At the r2SCAN level, NbMo$_{4}$Si in Amm2, No. 38 (-1% uniaxial strain along [001]) shows a unit-cell edge length a of 3.250 Å, a cell parameter along the b axis of 4.348 Å, a lattice constant c of 13.05 Å, a crystallographic density D$_{x}$ of 9.095 g/cm³, a nearest-neighbor distance averaged over all atoms of 2.674 Å and a distance from silicon to the closest atom in its first coordination shell of 2.686 Å.
According to r2SCAN, CrRh in Pmma, No. 51 (at 4 GPa) has a unit-cell edge length a of 4.138 Å, a cell parameter along the b axis of 2.627 Å, a lattice constant c of 4.558 Å, a crystallographic density D$_{x}$ of 10.38 g/cm³, a nearest-neighbor distance averaged over all atoms of 2.542 Å and a distance from chromium to the closest atom in its first coordination shell of 2.535 Å.